Simulation summary

Within r2SCAN+rVV10, orthorhombic Ba₅Fe₄S₁₁ (No. 31) is found to have a shear modulus G of 15.9 GPa, a Young modulus of 42.2 GPa, a Poisson coefficient of 0.33, a density ρ of 4.08 g/cc, a bulk modulus of 40.5 GPa and an elastic anisotropy (universal index) of 1.1.